First-principles data

LDA run on GeAs5Te9 (Cm), far pair (remark: doubtful: it includes the strain energy of another functional's geometry) finished: pair interaction energy E_int (negative values indicate attraction) = -0.055 eV
MACE-MPA-0 (machine-learned potential) run on Sc9Al6C2N13 (Cm, #8), close pair finished: pair interaction energy E_int (negative values indicate attraction) = 0.034 eV
SevenNet-l3i5+D3(BJ) (machine-learned potential) run on Al7SnSe6S2 (P3m1, #156), close pair finished: pair interaction energy E_int (negative values indicate attraction) = 0.754 eV
r²SCAN run on Ge9Si25P2 (Cm, #8), close pair (remark: doubtful) finished: pair interaction energy E_int (negative values indicate attraction) = -0.238 eV
PBEsol run on As15Te (C2/m, #12), close pair (remark: doubtful) finished: pair interaction energy E_int (negative values indicate attraction) = -0.069 eV
LDA run on W9Ga2Si16 (P1), middle pair (remark: doubtful: it includes the strain energy of another functional's geometry) finished: pair interaction energy E_int (negative values indicate attraction) = 0.159 eV
PBE run on Sb4PTe5, freestanding sheet, close pair (remark: doubtful) finished: pair interaction energy E_int (negative values indicate attraction) = 0.128 eV
LDA run on AgCu7PbN3 (Cm, #8), far pair (remark: doubtful: it includes the strain energy of another functional's geometry) finished: pair interaction energy E_int (negative values indicate attraction) = -0.740 eV
MACE-MPA-0+D3(BJ) (machine-learned potential) run on InGa7Sb8 (Cm), close pair finished: pair interaction energy E_int (negative values indicate attraction) = -0.016 eV
PBEsol run on Si6BiGe5 (P1, #1), far pair (remark: doubtful) finished: pair interaction energy E_int (negative values indicate attraction) = -0.256 eV
AM05 run on ZnFe7 (R-3m, #166), close pair (remark: doubtful: it includes the strain energy of another functional's geometry) finished: pair interaction energy E_int (negative values indicate attraction) = -0.039 eV
PET-OMat-S+D3(BJ) (machine-learned potential) run on GeSn3PO7 (Pmm2), middle pair finished: pair interaction energy E_int (negative values indicate attraction) = -1.268 eV
PBEsol run on CdPd5Au3In3Sn3 (P3, #143), middle pair (remark: doubtful: the cell, or its vacuum, may be too small for this result) finished: pair interaction energy E_int (negative values indicate attraction) = -0.057 eV
PBEsol run on Mg6Zn2Te7I (Cm, #8), close pair (remark: doubtful) finished: pair interaction energy E_int (negative values indicate attraction) = -0.243 eV
PET-OMat-S (machine-learned potential) run on Ge15P (C2/m, #12), far pair finished: pair interaction energy E_int (negative values indicate attraction) = 0.147 eV
r²SCAN run on Ca6Cu3Al19Sn2 (Cmm2, #35), middle pair (remark: doubtful: it includes the strain energy of another functional's geometry) finished: pair interaction energy E_int (negative values indicate attraction) = 0.025 eV
PW91 run on Y2Sc2Si2O9F (P1, #1), middle pair (remark: doubtful: it includes the strain energy of another functional's geometry) finished: pair interaction energy E_int (negative values indicate attraction) = 0.469 eV
r²SCAN run on Si6CN7 (Pm, #6), middle pair (remark: doubtful: it includes the strain energy of another functional's geometry) finished: pair interaction energy E_int (negative values indicate attraction) = -0.097 eV
MS2 run on Pd5AuAl9 (C2/m), close pair (remark: doubtful: it includes the strain energy of another functional's geometry) finished: pair interaction energy E_int (negative values indicate attraction) = 0.103 eV
rev-vdW-DF2 run on Sr6Si4Sb7Se (P-1), middle pair (remark: doubtful: it includes the strain energy of another functional's geometry) finished: pair interaction energy E_int (negative values indicate attraction) = 0.004 eV
PBE run on Na4Cu2Ti2S7Cl (P3m1, #156), far pair (remark: doubtful: it includes the strain energy of another functional's geometry) finished: pair interaction energy E_int (negative values indicate attraction) = -1.679 eV
PBE+D3(BJ) run on Ti2Sn2AsSe7 (P3m1, #156), far pair finished: pair interaction energy E_int (negative values indicate attraction) = -0.229 eV
MACE-MPA-0 (machine-learned potential) run on Ge3Si8P (P1, #1), middle pair (remark: doubtful: the cells may differ in a second way, such as a distortion that only some of them made, so their differences needn't come from the stated change) finished: pair interaction energy E_int (negative values indicate attraction) = -0.047 eV
r2SCAN+D4 run on Ga12SbTe8Se3 (P31m, #157), middle pair (remark: doubtful: it includes the strain energy of another functional's geometry) finished: pair interaction energy E_int (negative values indicate attraction) = 0.036 eV
PBEsol run on MnFe3Co2Ni10 (Pmm2), close pair (remark: doubtful: the cells may differ in a second way, such as a distortion that only some of them made, so their differences needn't come from the stated change) finished: pair interaction energy E_int (negative values indicate attraction) = -0.079 eV
PBEsol run on Y4Sc2In2SN7 (I4mm, #107), middle pair (remark: doubtful) finished: pair interaction energy E_int (negative values indicate attraction) = 1.002 eV
PET-OMat-S (machine-learned potential) run on Ga7HgAs8 (Cm, #8), close pair finished: pair interaction energy E_int (negative values indicate attraction) = 0.146 eV
PET-MAD-S 1.6 (machine-learned potential) run on Ge3Si12P (P1, #1), far pair finished: pair interaction energy E_int (negative values indicate attraction) = 0.197 eV
MACE-MPA-0 (machine-learned potential) run on Zr2Mo2S7Br (Pm, #6), close pair (remark: doubtful: it includes the strain energy of another functional's geometry) finished: pair interaction energy E_int (negative values indicate attraction) = 0.128 eV
PBEsol+D3 run on Mg9Te8S (R3m, #160), far pair (remark: doubtful: it includes the strain energy of another functional's geometry) finished: pair interaction energy E_int (negative values indicate attraction) = -0.094 eV
PBE+D3(BJ) run on B9GeAl2Sb12 (P3m1, #156), middle pair (remark: doubtful: it includes the strain energy of another functional's geometry) finished: pair interaction energy E_int (negative values indicate attraction) = -1.121 eV
r²SCAN run on Y7TiN8 (Cm), far pair (remark: doubtful) finished: pair interaction energy E_int (negative values indicate attraction) = -0.061 eV